## CdZnTe2 [#156]
bond-order (force field) results
volume: 31 Å³/atom

## PbSnSe3 [#160]
rev-vdW-DF2 results
volume: 27 Å³/atom